First-principles data

formula	symmetry	functional	magnetic anisotropy constant [MJ/m³]	magnetic anisotropy energy [meV per magnetic atom]
Mn$_2$Cu$_3$Ge	P6$_3$/mmc, #194	r2SCAN+SOC	0.028	0.0070